compound & system & method & remark & Bader atomic charge q(Hf) in the electronic ground state [e] & atoms-in-molecules (AIM) charge on Hf with the core vacancy present and its charge counted [e] \\
\hline
bare, unpassivated (001) surface of the monoclinic polymorph of HfO$_{2}$ & surface Hf atom (bonded to 5 O, and to F of the adsorbate; 0.8 Å below the adsorbate-free surface's top heavy atom) beside reacted F2 (split into 2 × F (on Hf)), adsorbate coverage of 0.95 per nm² & r2SCAN on r2SCAN+rVV10 geometries & the surface is metastable, as it has a lower form; other products may be lower & 2.64 & 2.81 \\